Computed values

Within HSE06 ΔSCF, a Si atom (bonded to 4 Si at 2.34 to 2.37 Å; 4.4 Å from the defect's centre; 2.4 Å into the Si from the interface) at P on Si's site with added H (charge 0; 3.2 Å into the Si from the interface) in a stack of SiO2 on (001)-oriented Si (remark: atoms' shifts narrowly missed their lab check; one small model of the interface; the frozen core made Si's shifts 12% too large in test molecules) is found to have a Si 2p core-level binding-energy shift ΔEB from the average peak position inside the pristine silicon of -0.20 eV.
Within PBEsol ΔSCF on HSE06 geometries, a Si atom (bonded to 3 O at 1.62 to 1.63 Å and 1 Si at 2.60 Å; 1.3 Å from the defect's centre; 3.5 Å into the amorphous SiO2 from the interface) at an O vacancy (charge 0; 3.4 Å into the amorphous SiO2 from the interface) in a stack of monoclinic HfO2(001) slab supported on non-crystalline SiO2 (remark: atoms' shifts narrowly missed their lab check; one small model of the interface; the frozen core made Si's shifts 12% too large in test molecules) is found to have a Si 2p BE shift (reference: mean peak position inside the amorphous SiO2, defect absent) of -0.52 eV, an initial-state Si 2p CLS vs. the mean line of the defect-free a-SiO2 interior of 0.16 eV and a screening contribution to the Si 2p binding-energy shift with respect to the average inside the a-SiO2 without the defect of -0.68 eV.
A Si atom (bonded to 3 O at 1.61 to 1.62 Å and 1 N at 1.71 Å; bonded to the added N; 3.3 Å into the amorphous SiO2 from the interface) at an O vacancy with added N (charge 0; spin moment 1 μB; 1.8 Å into the amorphous SiO2 from the interface) in a stack of a-SiO2 on a-InGaZnO4 (model 2) was studied in HSE06 ΔSCF (remark: atoms' shifts narrowly missed their lab check; one small model of the interface; the mean of any spin-split line; the frozen core made Si's shifts 12% too large in test molecules), where its Si 2p BE shift (reference: mean peak position inside the amorphous SiO2, defect absent) equals -1.20 eV.
A Si atom (bonded to 3 O at 1.61 to 1.63 Å and 1 Si at 2.36 Å; 1.4 Å from the defect's centre; 3.5 Å into the amorphous SiO2 from the interface at the C face (000-1) of 4H-SiC) at an O vacancy (charge 0; 3.4 Å into the amorphous SiO2 from the interface at the C face (000-1) of 4H-SiC) in a stack of nitrided SiO2/4H-SiC (polar faces) was studied in r2SCAN ΔSCF on HSE06 geometries (remark: atoms' shifts narrowly missed their lab check; one small model of the interface; the frozen core made Si's shifts 12% too large in test molecules), where its EB(Si 2p, with defect) − EB(Si 2p, same atom without defect) equals -0.58 eV.
A Si atom (bonded to 4 Si at 2.35 to 2.38 Å; 3.8 Å from the defect's centre; 9.3 Å into the Si from the interface) at a Si vacancy (charge 0; 9.3 Å into the Si from the interface) in a stack of Si3N4 on Si(001) was studied in HSE06 ΔSCF (remark: atoms' shifts narrowly missed their lab check; one small model of the interface; the frozen core made Si's shifts 12% too large in test molecules), where its EB(Si 2p, with defect) − EB(Si 2p, same atom without defect) equals -0.14 eV.